DFT results

1. bilayer of MoSSe (S-Mo-Se from the bottom) on WSe2 midway between AbA BaB and AbA CbC stacking, stacking sequence read from the bottom up, capital letters denote anions, lattice-matched by strain: optB86b-vdW (remark: not checked against measurements; sensitive to the choice of valence shells) energy relative to AbA BaB stacking 22.06 meV per unit cell, interlayer spacing between the facing atomic planes 3.228 Å
2. bilayer of WSSe (S-W-Se from the bottom) on MoSSe (Se-Mo-S from the bottom) midway between AbA BaB and AbA CbC stacking, stacking sequence read from the bottom up, capital letters denote anions, lattice-matched by strain: r2SCAN+rVV10 (remark: not checked against measurements) energy relative to AbA BaB stacking 18.47 meV per unit cell, interlayer spacing between the facing atomic planes 3.210 Å, electrostatic potential step (vacuum above minus below) 7.5 mV